DFT results

## CdSnS3 (space group R-3), (11-20) surface, 13.2 Å film
DFT-PBE results
surface formation energy: 0.31 J/m^2

## Ta2O5 (space group Pmmn), (010) surface, 6.5 Å film
vdW-DF results
remark: doubtful: it includes the strain energy of another functional's geometry
surface formation energy: 0.65 J/m^2

## NbCo3 (space group P63/mmc), (0001) surface, 4.1 Å film
DFT-PBEsol results
remark: doubtful: it includes the strain energy of another functional's geometry
surface formation energy: 2.89 J/m^2

## NiP (space group Pbca), (010) surface, 6.9 Å film
DFT-PBE results
remark: doubtful: it includes the strain energy of another functional's geometry
surface formation energy: 0.83 J/m^2

## (100)-oriented Zr2Au surface (space group I4/mmm), 5.0 Å slab
PET-OMAD-S (machine-learned potential) results
surface formation energy: 1.88 J/m^2

## (100)-oriented ordered Hf0.5Zr0.5O2 surface (space group P21), 10.1 Å slab
DFT-PBEsol results
surface formation energy: 1.88 J/m^2

## (001)-oriented rock-salt yttrium antimonide surface (space group Fm-3m), 18.3 Å slab
DFT-PBE results
remark: doubtful: it includes the strain energy of another functional's geometry
surface formation energy: 0.51 J/m^2

## (110)-oriented CsCl-type ruthenium monosilicide surface, 10.2 Å slab
optB88-vdW results
remark: doubtful: it includes the strain energy of another functional's geometry
surface formation energy: 1.59 J/m^2

## (110)-oriented ordered Zr0.5Ti0.5Si2 surface (space group C2/m), 10.5 Å slab
DFT-PBE results
remark: doubtful: it includes the strain energy of another functional's geometry
surface formation energy: 1.80 J/m^2

## (11-20)-oriented MgCdZnO3 surface (space group P3m1), 4.7 Å slab
SevenNet-0 (machine-learned potential) results
surface formation energy: 1.19 J/m^2

## (10-10)-oriented wurtzite aluminium phosphide surface (space group P63mc), 10.1 Å slab
PET-OMat-S (machine-learned potential) results
surface formation energy: 0.79 J/m^2

## (100)-oriented Co2ZrSi2 surface (space group I4/mmm), 7.4 Å slab
DFT-PBEsol results
surface formation energy: 2.90 J/m^2

## Nb2Cr2CN (space group P4mm), (110) surface, 6.4 Å film
PET-OMat-S (machine-learned potential) results
surface formation energy: 1.62 J/m^2

## PtNiGe2 (space group Pmn21), (100) surface, 7.2 Å film
DFT-PBEsol results
surface formation energy: 1.52 J/m^2

## (110)-oriented Pt2Pd3 surface (space group Immm), 9.1 Å slab
DFT-PBEsol results
remark: doubtful: it includes the strain energy of another functional's geometry
surface formation energy: 1.82 J/m^2

## (100)-oriented HfTiN surface (space group Pmn21), 4.7 Å slab
DFT (LDA) results
remark: doubtful: it includes the strain energy of another functional's geometry
surface formation energy: 2.95 J/m^2

## (100)-oriented ordered Hf0.5Ti0.5GeSi surface (space group C2), 6.6 Å slab
RPBE results
remark: doubtful: it includes the strain energy of another functional's geometry
surface formation energy: 1.44 J/m^2

## (101)-oriented Ta2Co surface (space group I4/mcm), 5.8 Å slab
PET-OMat-S (machine-learned potential) results
surface formation energy: 2.64 J/m^2

## Mn2HgS3 (space group Imm2), (100) surface, 8.1 Å film
DFT-PBE results
surface formation energy: 0.36 J/m^2

## (11-20)-oriented Ag2CeAs2 surface (space group P-3m1), 8.7 Å slab
PET-OMat-S (machine-learned potential) results
surface formation energy: 0.77 J/m^2

## (11-20)-oriented PtCu surface (space group P-6m2), 4.1 Å slab
PW91 results
remark: doubtful: it includes the strain energy of another functional's geometry
surface formation energy: 2.12 J/m^2

## (11-20)-oriented lanthanum yttrium oxide surface (space group P3m1), 5.7 Å slab
SevenNet-l3i5 (machine-learned potential) results
surface formation energy: 1.07 J/m^2

## (110)-oriented chalcopyrite copper aluminum telluride surface, 6.5 Å slab
PET-OMAD-S (machine-learned potential) results
surface formation energy: 0.32 J/m^2

## (11-20)-oriented HgSiN2 surface (space group P3m1), 4.7 Å slab
DFT (r2SCAN) results
remark: doubtful: it includes the strain energy of another functional's geometry
surface formation energy: 0.24 J/m^2